DFT results

free-standing (101) slab of tetragonal (P42/nmc) Hf0.5Zr0.5O2 with 6 cation layers, indexed on a 3.6 × 3.6 × 5.2 Å cell, Hf and Zr in alternate planes, bare, doped with 1 Ce for Hf per 45 Å² cell, dopants in the second cation layer by LDA on r²SCAN+rVV10 geometries (remark: not checked against measurements) -> solution energy per cerium atom from fluorite CeO2, releasing monoclinic HfO2 0.267 eV per Ce, change in vacuum-level offset upon doping (face nearer the dopants minus far face) -0.04 eV